Within GFN1-xTB (tight binding), orthorhombic Ga3 In1 N3 Sb1 in Pmm2 is found to have a shear modulus (VRH average) of 38.59 GPa, a modulus of elasticity (Hill average) of 101.8 GPa, a polycrystalline Poisson's ratio ν (Hill average) of 0.319, a longitudinal sound speed in the polycrystalline material of 4.774 km s⁻¹, a transverse sound velocity vt of the polycrystalline aggregate of 2.462 km s⁻¹ and an elastic Debye temperature θD of 326.4 K. orthorhombic ordered In0.5Al0.5As0.5Sb0.5 in Pmm2 was studied in PBE, where its shear modulus (VRH average) equals 26.42 GPa and its modulus of elasticity (Hill average) equals 66.99 GPa. BaPd2PSb in P4mm was studied in MACE-MPA-0 (machine-learned potential), where its shear modulus (VRH average) equals 21.88 GPa, its modulus of elasticity (Hill average) equals 57.16 GPa, its elastic stiffness constant C11 equals 108.7 GPa, its elastic stiffness constant C12 equals 22.04 GPa, its elastic stiffness constant C13 equals 42.50 GPa and its elastic stiffness constant C33 equals 45.59 GPa. Within PET-MAD-S 1.6 (machine-learned potential), Zn2HgSTe2 in P3m1 is found to have a shear modulus (VRH average) of 20.44 GPa, a modulus of elasticity (Hill average) of 53.77 GPa, an elastic stiffness constant C11 of 75.05 GPa, an elastic stiffness constant C12 of 32.82 GPa, an elastic stiffness constant C13 of 31.84 GPa and an elastic stiffness constant C33 of 96.63 GPa. Ag2TaNbO6 in R-3 was studied in MACE-MPA-0+D3(BJ) (machine-learned potential), where its shear modulus (VRH average) equals 68.94 GPa, its modulus of elasticity (Hill average) equals 183.4 GPa, its elastic stiffness constant C11 equals 288.7 GPa, its elastic stiffness constant C12 equals 120.9 GPa, its elastic stiffness constant C13 equals 136.3 GPa and its elastic stiffness constant C33 equals 258.3 GPa. Within PET-OMat-S (machine-learned potential), Al2AsSb in R3m is found to have a shear modulus (VRH average) of 32.38 GPa, a modulus of elasticity (Hill average) of 81.67 GPa, an elastic stiffness constant C11 of 104.5 GPa, an elastic stiffness constant C12 of 34.50 GPa, an elastic stiffness constant C13 of 29.91 GPa and an elastic stiffness constant C33 of 114.9 GPa. Within WC, orthorhombic Cd2 Hg1 Te3 in Imm2 is found to have a shear modulus (VRH average) of 12.23 GPa, a modulus of elasticity (Hill average) of 33.68 GPa, a polycrystalline Poisson's ratio ν (Hill average) of 0.377, a longitudinal sound speed in the polycrystalline material of 3.063 km s⁻¹ and a transverse sound velocity vt of the polycrystalline aggregate of 1.359 km s⁻¹. Within GFN1-xTB (tight binding), InGaAlP3 in P3m1 is found to have a shear modulus (VRH average) of 32.38 GPa, a modulus of elasticity (Hill average) of 84.35 GPa, an elastic stiffness constant C11 of 117.3 GPa, an elastic stiffness constant C12 of 50.69 GPa, an elastic stiffness constant C13 of 42.22 GPa and an elastic stiffness constant C33 of 136.8 GPa. CaB2PtO6 in R-3 was studied in PET-OMat-S (machine-learned potential), where its shear modulus (VRH average) equals 47.81 GPa, its modulus of elasticity (Hill average) equals 126.7 GPa, its elastic stiffness constant C11 equals 252.3 GPa, its elastic stiffness constant C12 equals 97.37 GPa, its elastic stiffness constant C13 equals 83.76 GPa and its elastic stiffness constant C33 equals 124.0 GPa. orthorhombic Ge1 Si1 W1 Zr1 in Pmm2 was studied in PET-MAD-S 1.6 (machine-learned potential) (remark: doubtful: it relaxed to a cell whose proportions differ from the given one's by over 8%), where its shear modulus (VRH average) equals 60.54 GPa, its modulus of elasticity (Hill average) equals 160.5 GPa, its polycrystalline Poisson's ratio ν (Hill average) equals 0.326, its longitudinal sound speed in the polycrystalline material equals 5.053 km s⁻¹, its transverse sound velocity vt of the polycrystalline aggregate equals 2.567 km s⁻¹ and its elastic Debye temperature θD equals 333.3 K. trigonal Co1 Mg1 O2 in P3m1 was studied in PET-OMat-S (machine-learned potential) (remark: not the ground state), where its shear modulus (VRH average) equals 35.44 GPa, its modulus of elasticity (Hill average) equals 96.73 GPa, its elastic stiffness constant C11 equals 176.9 GPa, its elastic stiffness constant C12 equals 106.8 GPa, its elastic stiffness constant C13 equals 92.38 GPa and its elastic stiffness constant C33 equals 144.6 GPa. Within PET-OMat-S (machine-learned potential), monoclinic Hf1 N3 Nb2 in P2/m is found to have a shear modulus (VRH average) of 96.42 GPa, a modulus of elasticity (Hill average) of 258.2 GPa, a polycrystalline Poisson's ratio ν (Hill average) of 0.339, a longitudinal sound speed in the polycrystalline material of 6.295 km s⁻¹, a transverse sound velocity vt of the polycrystalline aggregate of 3.109 km s⁻¹ and an elastic Debye temperature θD of 463.4 K.